Task: estimate the TASK result for interstitial oxygen near the interface between amorphous HfO2 and the underlying amorphous InGaZn4O7 (z = 4.3 Å into a-HfO2 (z = 0 at interface 1), bonding neighbors: q = +2, 2 Hf + 1 O, and q = -2, 3 Hf) (remark: one site in one model; the glass itself may hold the carrier; not converged with the cell's size; the same calculation in HSE06 missed its lab check).
Answer: transition level above valence band of amorphous InGaZn4O7 (+1/0) 0.36 eV

Task: estimate the HISS result for Sn substituting for Zn, with H added, near the a-Al2O3/a-InGaZn4O7 interface (6.8 Å into the a-InGaZn4O7 from interface 1) (remark: one site in one model; one charge is only metastable; the glass itself may hold the carrier; the same calculation in HSE06 missed its lab check).
Answer: transition level above valence band of amorphous InGaZn4O7 (+3/+2) 3.57 eV